Simulation summary

| Crystal | Space group | Method | Magnetic moment [μB per atom] |
|---|---|---|---|
| Co3Ir | No. 194 | DFT-r2SCAN | 1.62 |
| TaFeC | P4/nmm | DFT-r2SCAN | 0.00 |